Q: What does EAM (force field) give for Fe3PtPdNi7 (space group Pmmm)?
A: The lowest optical phonon frequency at Γ (imaginary shown as negative) is 84.01 cm⁻¹.

Task: estimate the r2SCAN result for Y2Ni2Al (space group Immm, orthorhombic).
Answer: ΔEf -0.54 eV atom⁻¹

Q: What does PBEsol give for MgPbSSe (space group R3m) (-2.4% uniaxial strain along [0001])?
A: The lowest optical phonon frequency at Γ (imaginary shown as negative) is 76.55 cm⁻¹.

Q: What does HSEsol give for Sr2Ir4InGe3 (space group P-4m2, tetragonal)?
A: The density of electronic states g(E) within roughly 0.2 eV on either side of the Fermi level is 0.352 states/eV per atom.

Task: estimate the SevenNet-0 (machine-learned potential) result for SnHg2F6 (space group P-62m, hexagonal).
Answer: ΔEf -1.74 eV atom⁻¹

Q: What does SevenNet-0 (machine-learned potential) give for BaLaO6I (space group P312, trigonal) (remark: without LO-TO splitting)?
A: The highest optical phonon frequency at Γ is 626 cm⁻¹.

Task: estimate the SevenNet-l3i5 (machine-learned potential) result for ScMn2B6 (space group Immm, orthorhombic).
Answer: ΔEf -0.56 eV atom⁻¹

Q: What does r2SCAN give for Pb7STe6 (space group C2/m) (+1% biaxial strain in the (001) plane)?
A: The distance from S to its farthest first-shell neighbor is 3.097 Å and the out-of-plane strain normal to (001) is -0.717 %.

Task: estimate the r²SCAN+rVV10 result for Ni2CuIn5 (space group Imm2, orthorhombic).
Answer: V/N 19.3 A^3/atom

Task: estimate the PET-OMat-S (machine-learned potential) result for CdCu7O8 (space group P3m1, trigonal) ((0001) in-plane biaxial strain of -1%).
Answer: energy relative to the unstrained structure 1.139 meV per atom and direction-averaged in-plane stress σip (positive for tension) -1.511 GPa

Q: What does WC give for Pb2ZrSnO6 (space group Pmm2, orthorhombic) ((001) in-plane biaxial strain of +1%)?
A: The energy relative to the unstrained structure is 2.382 meV per atom and the direction-averaged in-plane stress σip (positive for tension) is 2.645 GPa.

Q: What does r²SCAN+rVV10 give for Zr2B3 (space group Cmcm)?
A: The V/N is 11.5 A^3/atom.

Task: estimate the G0W0+BSE result for coesite (silica) ((010) in-plane biaxial strain of +1.6%).
Answer: refractive index at λ = 589 nm from the Bethe–Salpeter equation 1.596
In the lab, unstrained SiO2 (moganite, C2/c) shows a refractive index of 1.52 (at 589 nm, mean index).

Task: estimate the PET-OMat-S (machine-learned potential) result for ordered Pb2MgSe2.5Te0.5 (space group P-3m1, trigonal).
Answer: Voigt–Reuss–Hill shear modulus 24.19 GPa, Hill-averaged Young's modulus 61.87 GPa, C11 72.24 GPa, C12 28.35 GPa, C13 35.86 GPa and C33 76.88 GPa

Task: estimate the r2SCAN result for ZrMn6GaPb5 (space group P-6m2, hexagonal) (with the lattice vectors of ZrMn6GaGe5).
Answer: density of electronic states g(E) within roughly 0.4 eV on either side of the Fermi level 0.352 states/eV per atom, spin polarisation near the Fermi level 8.33 % and largest on-site spin moment 2.232 Bohr magnetons

Q: What does r2SCAN give for In5AlP5Sb (space group Pmm2) (+2% uniaxial strain along [100], other dimensions held)?
A: The ⟨dNN⟩ is 2.558 Å, the shortest Al–neighbor distance in the first coordination shell is 2.434 Å and the distance from Al to its farthest first-shell neighbor is 2.457 Å.

Q: What does r2SCAN give for N-niobium pentoxide?
A: The ΔEf is -2.89 eV atom⁻¹.
When Nb2O5 (phase not stated) is measured, the formation enthalpy is -463.2 kcal/mol, or -2.869 eV/atom (298 K).

Task: estimate the vdW-DF-cx result for MgMn2NbO6 (space group P1, triclinic).
Answer: calculated band-gap energy 0.77 eV

Task: estimate the PET-OMat-S (machine-learned potential) result for Pb2MgSeTe2 (space group I4/mmm).
Answer: bulk modulus K 33 GPa

Q: What does r2SCAN give for Ta6V6PdPt3 (space group R3)?
A: The V/N is 15.6 A^3/atom.

Task: estimate the vdW-DF-C09 result for Y3Ni (space group Cmcm, orthorhombic).
Answer: density of electronic states g(E) within roughly 0.2 eV on either side of the Fermi level 1.473 states/eV per atom

Q: What does SevenNet-l3i5 (machine-learned potential) give for LaZrO2 (space group R-3m, rhombohedral) (remark: without LO-TO splitting)?
A: The highest optical phonon frequency at Γ is 404 cm⁻¹.

Task: estimate the HSE06 result for Al4SiO4 (space group Cmc2_1, orthorhombic).
Answer: calculated minimum direct energy gap 3.844 eV and 50th-percentile optical transition energy 6.941 eV

Q: What does HSE06 give for VRu7 (space group P-6m2, hexagonal) (remark: doubtful: it includes the strain energy of another functional's geometry)?
A: The ΔEf is -0.09 eV atom⁻¹.